Computed values

| crystal | space group | theory | remark | mixing enthalpy with respect to P2/m La4PSbBi2 and P2/m Y4PSbBi2 [meV atom⁻¹] |
|---|---|---|---|---|
| ordered LaYP0.5Sb0.5Bi | P2/m | WC | doubtful: it includes the strain energy of another functional's geometry | 20.80 |